Simulation summary

1. Ta2S5 in Pm, No. 6: r2SCAN+rVV10 V/N 19.7 Å3/atom